dimerized Si(100) slab (2×1 reconstruction, one terminal H per dimer atom), gain peak (mostly the antisymmetric C-H stretch of CH3 bonded to Si) in the infrared difference spectrum (after less before, reacting groups only, field normal to the surface, 20 cm-1 line width) of the step Si-H* + SiMe3(NMe2) → Si-SiMe3* + HNMe2, slab model with a cell area of 1.2 nm² / r2SCAN+rVV10 (remark: the product may have lower forms) / ν̃_harm 3087 cm^-1
α-cristobalite SiO2(101) with 4.9 single silanols per nm², band of the O-H stretch of weakly hydrogen-bonded OH bonded to Si (one mode per cell) at the reacting site after the step O-H* + SiMe2(NMe2)2 → O-SiMe2(NMe2)* + HNMe2, 1.6 nm² cell / r2SCAN+rVV10 (remark: such values missed their lab check in r2SCAN+rVV10; the product may have lower forms) / ν̃_harm 3704 cm^-1 / harmonic wavenumber after deuteration (H → D) 2698 cm^-1